First-principles data

When YMoO3 (space group Pnma) is calculated with a study of an altermagnet's splitting in HSE06 (with r2SCAN+U's k-mesh correction) (remark: from a coarse k-mesh), the average altermagnetic spin splitting (HSE06) is 0.017 eV.
When ThCr2Si2-type BaCo2As2 (space group No. 139) is calculated with r²SCAN, the ρ is 6.80 g/cm^3, the energy relative to competing phases is -18 meV atom⁻¹, the cohesive energy (E_coh) is 4.07 eV/atom and the DOS at the Fermi level is 0.59 per eV per atom.